DFT results

According to r2SCAN, Sr3Mg3Ga8 [Immm] has a Drude plasma energy ħΩ_p of 3.80 eV, a root-mean-square Fermi velocity of 6.80 ×10⁵ m/s, an interconnect figure of merit ρλ of 24.6 ×10⁻¹⁶ Ω m², a minimum plasma frequency of 2.87 eV, a ħω_p (max) of 4.48 eV and a resistivity–mean free path product along the best axis of 19.6 ×10⁻¹⁶ Ω m². According to r2SCAN+rVV10, Pt2TiS6 [C2/m] has a C11 of 37.2 GPa, a C12 of 14.8 GPa, a C13 of 18.0 GPa, a C22 of 168 GPa, a C23 of 35.0 GPa and a C33 of 115 GPa. At the r2SCAN+U level, CsBa2MoF8 [P2/m] shows a volume of 19.0 A^3/atom. At the r2SCAN level, LaMgGaGe2 [P3m1] shows a Drude plasma energy ħΩ_p of 0.60 eV, a root-mean-square Fermi velocity of 3.60 ×10⁵ m/s, an interconnect figure of merit ρλ of 532 ×10⁻¹⁶ Ω m², a minimum plasma frequency of 0.38 eV, a ħω_p (max) of 0.68 eV and a resistivity–mean free path product along the best axis of 422 ×10⁻¹⁶ Ω m².